DFT results

Within a collision-limit estimate on r2SCAN-D4//PBE0-D3(BJ), the gas-phase reaction Zn(CH2tBu)Cl → ZnCl + CH2tBu (remark: not checked against measurements) is found to have a log10 of an upper bound on the high-pressure rate constant in s⁻¹ (200 °C) of -11.9, a log10 of an upper bound on the high-pressure rate constant in s⁻¹ (300 °C) of -6.4 and a log10 of an upper bound on the high-pressure rate constant in s⁻¹ (400 °C) of -2.6.
Within a collision-limit estimate on ωB97M-V//PBE0-D3(BJ), the gas-phase reaction InPhCl2 → InCl2 + Ph (remark: not checked against measurements) is found to have a log10 of an upper bound on the high-pressure rate constant in s⁻¹ (200 °C) of -14.3, a log10 of an upper bound on the high-pressure rate constant in s⁻¹ (300 °C) of -8.4 and a log10 of an upper bound on the high-pressure rate constant in s⁻¹ (400 °C) of -4.2.
Within a collision-limit estimate on ωB97M(2)//PBE0-D3(BJ), the gas-phase reaction [Ga(NEt2)]2 → 2 Ga(NEt2) (remark: not checked against measurements) is found to have a log10 of an upper bound on the high-pressure rate constant in s⁻¹ (200 °C) of 10.1, a log10 of an upper bound on the high-pressure rate constant in s⁻¹ (300 °C) of 11.6 and a log10 of an upper bound on the high-pressure rate constant in s⁻¹ (400 °C) of 12.7.
the gas-phase reaction [GaMe2(NEtMe)]2 → 2 GaMe2(NEtMe) was studied in a collision-limit estimate on ωB97M-V//PBE0-D3(BJ) (remark: not checked against measurements), where its log10 of an upper bound on the high-pressure rate constant in s⁻¹ (200 °C) equals 0.7, its log10 of an upper bound on the high-pressure rate constant in s⁻¹ (300 °C) equals 4.2 and its log10 of an upper bound on the high-pressure rate constant in s⁻¹ (400 °C) equals 6.6.
the gas-phase reaction ZrF(OH)3 → ZrF(OH)2 + OH was studied in a collision-limit estimate on ωB97M-V//PBE0-D3(BJ) (remark: not checked against measurements), where its log10 of an upper bound on the high-pressure rate constant in s⁻¹ (200 °C) equals -40.7, its log10 of an upper bound on the high-pressure rate constant in s⁻¹ (300 °C) equals -30.6 and its log10 of an upper bound on the high-pressure rate constant in s⁻¹ (400 °C) equals -23.6.
the gas-phase reaction TiH(NMe2)3 → TiH(NMe2)2 + NMe2 was studied in a collision-limit estimate on CCSD(T)//PBE0-D3(BJ) (remark: not checked against measurements), where its log10 of an upper bound on the high-pressure rate constant in s⁻¹ (200 °C) equals -20.0, its log10 of an upper bound on the high-pressure rate constant in s⁻¹ (300 °C) equals -13.0 and its log10 of an upper bound on the high-pressure rate constant in s⁻¹ (400 °C) equals -8.1.
Within a collision-limit estimate on r2SCAN-D4//PBE0-D3(BJ), the gas-phase reaction AlMeCl2(NH2Me) → AlMeCl2 + MeNH2 (remark: not checked against measurements) is found to have a log10 of an upper bound on the high-pressure rate constant in s⁻¹ (200 °C) of 1.6, a log10 of an upper bound on the high-pressure rate constant in s⁻¹ (300 °C) of 4.4 and a log10 of an upper bound on the high-pressure rate constant in s⁻¹ (400 °C) of 6.4.
the gas-phase reaction AlMeCl2(AsH3) → AlMeCl2 + AsH3 was studied in a collision-limit estimate on r2SCAN-D4//PBE0-D3(BJ) (remark: not checked against measurements), where its log10 of an upper bound on the high-pressure rate constant in s⁻¹ (200 °C) equals 11.7 and its log10 of an upper bound on the high-pressure rate constant in s⁻¹ (300 °C) equals 12.6.
the gas-phase reaction Cu(OtBu) → Cu + OtBu was studied in a collision-limit estimate on ωB97M(2)//PBE0-D3(BJ) (remark: not checked against measurements), where its log10 of an upper bound on the high-pressure rate constant in s⁻¹ (200 °C) equals -13.5, its log10 of an upper bound on the high-pressure rate constant in s⁻¹ (300 °C) equals -8.3 and its log10 of an upper bound on the high-pressure rate constant in s⁻¹ (400 °C) equals -4.6.
the gas-phase reaction SiF3(NEtMe) → SiF3 + NEtMe was studied in a collision-limit estimate on ωB97M-V//PBE0-D3(BJ) (remark: not checked against measurements), where its log10 of an upper bound on the high-pressure rate constant in s⁻¹ (200 °C) equals -29.5, its log10 of an upper bound on the high-pressure rate constant in s⁻¹ (300 °C) equals -21.0 and its log10 of an upper bound on the high-pressure rate constant in s⁻¹ (400 °C) equals -15.0.
Within a collision-limit estimate on ωB97M-V//PBE0-D3(BJ), the gas-phase reaction SnH3(SH) → SnH3 + SH (remark: not checked against measurements) is found to have a log10 of an upper bound on the high-pressure rate constant in s⁻¹ (200 °C) of -16.8, a log10 of an upper bound on the high-pressure rate constant in s⁻¹ (300 °C) of -10.9 and a log10 of an upper bound on the high-pressure rate constant in s⁻¹ (400 °C) of -6.8.
the gas-phase reaction Hf(OH)3 → Hf(OH)2 + OH was studied in a collision-limit estimate on CCSD(T)//PBE0-D3(BJ) (remark: not checked against measurements), where its log10 of an upper bound on the high-pressure rate constant in s⁻¹ (200 °C) equals -40.3, its log10 of an upper bound on the high-pressure rate constant in s⁻¹ (300 °C) equals -30.5 and its log10 of an upper bound on the high-pressure rate constant in s⁻¹ (400 °C) equals -23.5.
the gas-phase reaction WCl5(NHMe) → WCl5 + NHMe was studied in a collision-limit estimate on r2SCAN-D4//PBE0-D3(BJ) (remark: not checked against measurements; spin-orbit coupling is treated only roughly), where its log10 of an upper bound on the high-pressure rate constant in s⁻¹ (200 °C) equals -5.9, its log10 of an upper bound on the high-pressure rate constant in s⁻¹ (300 °C) equals -1.7 and its log10 of an upper bound on the high-pressure rate constant in s⁻¹ (400 °C) equals 1.3.
Within a collision-limit estimate on r2SCAN-D4//PBE0-D3(BJ), the gas-phase reaction InMe3(NMe3) → InMe3 + NMe3 (remark: not checked against measurements) is found to have a log10 of an upper bound on the high-pressure rate constant in s⁻¹ (200 °C) of 9.7, a log10 of an upper bound on the high-pressure rate constant in s⁻¹ (300 °C) of 11.2 and a log10 of an upper bound on the high-pressure rate constant in s⁻¹ (400 °C) of 12.2.
Within a collision-limit estimate on ωB97M(2)//PBE0-D3(BJ), the gas-phase reaction Cu(acac)(py) → Cu(acac) + pyridine (acac: acetylacetonato, py: pyridine) (remark: not checked against measurements) is found to have a log10 of an upper bound on the high-pressure rate constant in s⁻¹ (200 °C) of 2.5, a log10 of an upper bound on the high-pressure rate constant in s⁻¹ (300 °C) of 5.3 and a log10 of an upper bound on the high-pressure rate constant in s⁻¹ (400 °C) of 7.2.
Within a collision-limit estimate on PBE0-D3(BJ), the gas-phase reaction GeMe3(acac) → GeMe2(acac) + Me (acac: acetylacetonato) (remark: not checked against measurements) is found to have a log10 of an upper bound on the high-pressure rate constant in s⁻¹ (200 °C) of -7.6, a log10 of an upper bound on the high-pressure rate constant in s⁻¹ (300 °C) of -3.2 and a log10 of an upper bound on the high-pressure rate constant in s⁻¹ (400 °C) of -0.1.
the gas-phase reaction ZrCl3(NEt2) → ZrCl2(NEt2) + Cl was studied in a collision-limit estimate on r2SCAN-D4//PBE0-D3(BJ) (remark: not checked against measurements), where its log10 of an upper bound on the high-pressure rate constant in s⁻¹ (200 °C) equals -36.9, its log10 of an upper bound on the high-pressure rate constant in s⁻¹ (300 °C) equals -27.4 and its log10 of an upper bound on the high-pressure rate constant in s⁻¹ (400 °C) equals -20.8.
Within a collision-limit estimate on ωB97M(2)//PBE0-D3(BJ), the gas-phase reaction Ta(CH2Ph)Cl4 → TaCl4 + CH2Ph (remark: not checked against measurements) is found to have a log10 of an upper bound on the high-pressure rate constant in s⁻¹ (200 °C) of -2.5, a log10 of an upper bound on the high-pressure rate constant in s⁻¹ (300 °C) of 1.4 and a log10 of an upper bound on the high-pressure rate constant in s⁻¹ (400 °C) of 4.2.
the gas-phase reaction SiH3(iBu) → SiH3 + iBu was studied in a collision-limit estimate on ωB97M(2)//PBE0-D3(BJ) (remark: not checked against measurements), where its log10 of an upper bound on the high-pressure rate constant in s⁻¹ (200 °C) equals -20.9, its log10 of an upper bound on the high-pressure rate constant in s⁻¹ (300 °C) equals -13.9 and its log10 of an upper bound on the high-pressure rate constant in s⁻¹ (400 °C) equals -9.0.
Within a collision-limit estimate on r2SCAN-D4//PBE0-D3(BJ), the gas-phase reaction Zr(OMe)3(SMe) → Zr(OMe)3 + SMe (remark: not checked against measurements) is found to have a log10 of an upper bound on the high-pressure rate constant in s⁻¹ (200 °C) of -18.7, a log10 of an upper bound on the high-pressure rate constant in s⁻¹ (300 °C) of -12.1 and a log10 of an upper bound on the high-pressure rate constant in s⁻¹ (400 °C) of -7.4.
the gas-phase reaction CH2Br2 → CH2Br + Br was studied in a collision-limit estimate on CCSD(T)//PBE0-D3(BJ) (remark: not checked against measurements), where its log10 of an upper bound on the high-pressure rate constant in s⁻¹ (200 °C) equals -12.5, its log10 of an upper bound on the high-pressure rate constant in s⁻¹ (300 °C) equals -7.3 and its log10 of an upper bound on the high-pressure rate constant in s⁻¹ (400 °C) equals -3.7.
Within a collision-limit estimate on PBE0-D3(BJ), the gas-phase reaction La(SH)3 → La(SH)2 + SH (remark: not checked against measurements) is found to have a log10 of an upper bound on the high-pressure rate constant in s⁻¹ (200 °C) of -24.6, a log10 of an upper bound on the high-pressure rate constant in s⁻¹ (300 °C) of -17.1 and a log10 of an upper bound on the high-pressure rate constant in s⁻¹ (400 °C) of -11.9.
the gas-phase reaction GaHEt2 → GaEt2 + H was studied in a collision-limit estimate on CCSD(T)//PBE0-D3(BJ) (remark: not checked against measurements), where its log10 of an upper bound on the high-pressure rate constant in s⁻¹ (200 °C) equals -21.1, its log10 of an upper bound on the high-pressure rate constant in s⁻¹ (300 °C) equals -14.5 and its log10 of an upper bound on the high-pressure rate constant in s⁻¹ (400 °C) equals -9.9.
Within a collision-limit estimate on CCSD(T)//PBE0-D3(BJ), the gas-phase reaction TiCl4(OH2) → TiCl4 + H2O (remark: not checked against measurements; at the collision or kT/h limit) is found to have a log10 of an upper bound on the high-pressure rate constant in s⁻¹ (200 °C) of 13.0.
Within a collision-limit estimate on r2SCAN-D4//PBE0-D3(BJ), the gas-phase reaction ReCp(CO)2(thf) → ReCp(CO)2 + THF (thf: tetrahydrofuran) (remark: not checked against measurements) is found to have a log10 of an upper bound on the high-pressure rate constant in s⁻¹ (200 °C) of 4.9, a log10 of an upper bound on the high-pressure rate constant in s⁻¹ (300 °C) of 7.4 and a log10 of an upper bound on the high-pressure rate constant in s⁻¹ (400 °C) of 9.1.
the gas-phase reaction ZnCl(OH) → ZnCl + OH was studied in a collision-limit estimate on r2SCAN-D4//PBE0-D3(BJ) (remark: not checked against measurements), where its log10 of an upper bound on the high-pressure rate constant in s⁻¹ (200 °C) equals -26.1, its log10 of an upper bound on the high-pressure rate constant in s⁻¹ (300 °C) equals -18.6 and its log10 of an upper bound on the high-pressure rate constant in s⁻¹ (400 °C) equals -13.3.
Within a collision-limit estimate on PBE0-D3(BJ), the gas-phase reaction W(CO)5(PH3) → W(CO)4(PH3) + CO (remark: not checked against measurements) is found to have a log10 of an upper bound on the high-pressure rate constant in s⁻¹ (200 °C) of -3.5, a log10 of an upper bound on the high-pressure rate constant in s⁻¹ (300 °C) of 0.4 and a log10 of an upper bound on the high-pressure rate constant in s⁻¹ (400 °C) of 3.1.
Within a collision-limit estimate on ωB97M-V//PBE0-D3(BJ), the gas-phase reaction CuCp(C2H4) → CuCp + C2H4 (remark: not checked against measurements; unsure, as CCSD(T) disagrees) is found to have a log10 of an upper bound on the high-pressure rate constant in s⁻¹ (200 °C) of -0.6, a log10 of an upper bound on the high-pressure rate constant in s⁻¹ (300 °C) of 2.5 and a log10 of an upper bound on the high-pressure rate constant in s⁻¹ (400 °C) of 4.6.
Within a collision-limit estimate on r2SCAN-D4//PBE0-D3(BJ), the gas-phase reaction Zr(NEt2)(OMe)3 → Zr(NEt2)(OMe)2 + OMe (remark: not checked against measurements) is found to have a log10 of an upper bound on the high-pressure rate constant in s⁻¹ (200 °C) of -29.6, a log10 of an upper bound on the high-pressure rate constant in s⁻¹ (300 °C) of -21.0 and a log10 of an upper bound on the high-pressure rate constant in s⁻¹ (400 °C) of -15.0.
the gas-phase reaction Cu(OMe) → Cu + OMe was studied in a collision-limit estimate on PBE0-D3(BJ) (remark: not checked against measurements), where its log10 of an upper bound on the high-pressure rate constant in s⁻¹ (200 °C) equals -8.4, its log10 of an upper bound on the high-pressure rate constant in s⁻¹ (300 °C) equals -4.2 and its log10 of an upper bound on the high-pressure rate constant in s⁻¹ (400 °C) equals -1.2.
Within a collision-limit estimate on PBE0-D3(BJ), the gas-phase reaction Zn(acac)2(PMe3) → Zn(acac)2 + PMe3 (acac: acetylacetonato) (remark: not checked against measurements) is found to have a log10 of an upper bound on the high-pressure rate constant in s⁻¹ (200 °C) of 12.2.
Within a collision-limit estimate on PBE0-D3(BJ), the gas-phase reaction AlCpMe2 → AlCpMe + Me (remark: not checked against measurements) is found to have a log10 of an upper bound on the high-pressure rate constant in s⁻¹ (200 °C) of -16.3, a log10 of an upper bound on the high-pressure rate constant in s⁻¹ (300 °C) of -10.3 and a log10 of an upper bound on the high-pressure rate constant in s⁻¹ (400 °C) of -6.0.